Calculations on NbOs₂Re (Cmcm) with DFT-r2SCAN yield a formation enthalpy of -0.03 eV atom⁻¹.